Calculated properties

Crystal; Symmetry; Case; experiment; Functional; Remark; Result
Ta5Mn4Ir; No. 123; +1.2% [110] uniaxial strain; -; HSE06 hybrid DFT; -; density of states within about 0.2 eV of the Fermi energy 0.411 states/eV per atom
MnOsSi2; P21; -; -; DFT-LDA; -; "density of states within about 0.2 eV of the Fermi energy 0.726 states/eV per atom; spin polarization near E_F -18.38 %; highest spin moment of any atom 0.520 μB"
LaCeNi2Bi2; No. 115; -; -; r2SCAN meta-GGA; -; "density of states within about 0.2 eV of the Fermi energy 0.332 states/eV per atom; spin polarization near E_F 66.97 %; highest spin moment of any atom 0.888 μB"
PbO2; I41/amd; -; -; GGA-PBEsol; -; density of states within about 0.2 eV of the Fermi energy 0.527 states/eV per atom
gamma-Fe; -; -0.5% [110] uniaxial strain; unstrained Fe (γ, Fm-3m): ordered moment 0.7 μB (for Fe, neutron diffraction); DFT-LDA; -; "density of states within about 0.2 eV of the Fermi energy 1.303 states/eV per atom; average electron speed at the Fermi level 3.181 10⁵ m/s; spin polarization near E_F -14.74 %; highest spin moment of any atom 2.330 μB"
AlB2-type VB2; -; under biaxial strain of -0.8% in the (0001) plane; -; DFT-LDA; -; "density of states within about 0.2 eV of the Fermi energy 0.385 states/eV per atom; average electron speed at the Fermi level 5.141 10⁵ m/s; strain energy E_s 2.372 meV/atom; mean in-plane normal stress in the tension-positive convention -6.543 GPa"
TaAs; No. 225; -; -; DFT-LDA; -; "density of states within about 0.2 eV of the Fermi energy 0.786 states/eV per atom; average electron speed at the Fermi level 6.090 10⁵ m/s"
Fe4PtPd; No. 216; two-up, two-down spin sequence; -; r2SCAN meta-GGA; -; "density of states within about 0.2 eV of the Fermi energy 0.860 states/eV per atom; highest spin moment of any atom 2.524 μB; energy relative to the FM-initialized state 386.3 meV per Fe atom"
MnCo2Ni5; No. 65; -; -; SCAN; -; "density of states within about 0.2 eV of the Fermi energy 0.801 states/eV per atom; spin polarization near E_F -62.02 %; highest spin moment of any atom 3.418 μB"
V3RhPt4; No. 38; under 12 GPa pressure; -; vdW-DF-cx; -; density of states within about 0.2 eV of the Fermi energy 0.978 states/eV per atom
A15 V3Ir; -; under biaxial strain of -2.4% in the (110) plane; -; GGA-PBEsol; doubtful; density of states within about 0.2 eV of the Fermi energy 0.725 states/eV per atom
GeSi7C2; No. 8; -; -; r2SCAN meta-GGA; -; density of states within about 0.2 eV of the Fermi energy 0.025 states/eV per atom